Computed values

PET-OMAD-S (machine-learned potential) gives Ba2IrCu (No. 160) (remark: without LO-TO splitting) a highest Γ-point phonon frequency of 193 1/cm.

PBEsol predicts that In3GaP4 (No. 156) (remark: without LO-TO splitting) has a highest Γ-point phonon frequency of 356 1/cm.

HISS predicts that Mg4NiRh (No. 65) (remark: without LO-TO splitting) has a highest Γ-point phonon frequency of 318 1/cm.

r2SCAN predicts that La3RuZn2 (P4/mmm) (remark: without LO-TO splitting) has a highest Γ-point phonon frequency of 129 1/cm.

HSE06 gives Li2MgCdBiSb (No. 25) (+5.4% shear strain between [001] and [100]) (remark: without LO-TO splitting) a highest Γ-point phonon frequency of 313 1/cm.

PET-MAD-S 1.6 (machine-learned potential) predicts that BeHgS2 (No. 160) (remark: without LO-TO splitting) has a highest Γ-point phonon frequency of 603 1/cm.

PBEsol gives CdBe2S2Se (No. 44) (remark: without LO-TO splitting) a highest Γ-point phonon frequency of 562 1/cm.

EAM (force field) gives Au3Ag2 (No. 12) (remark: without LO-TO splitting) a highest Γ-point phonon frequency of 152 1/cm.

MACE-MPA-0 (machine-learned potential) predicts that Zr2ZnAl (No. 123) (remark: without LO-TO splitting) has a highest Γ-point phonon frequency of 268 1/cm.

PET-OMat-S (machine-learned potential) predicts that NbSi4GeC4 (No. 8) (remark: without LO-TO splitting) has a highest Γ-point phonon frequency of 779 1/cm.

PET-OMat-S (machine-learned potential) predicts that Au3Ag2In (No. 187) (remark: without LO-TO splitting) has a highest Γ-point phonon frequency of 156 1/cm.

HISS gives TiPd2Sb (No. 123) (remark: without LO-TO splitting) a highest Γ-point phonon frequency of 250 1/cm.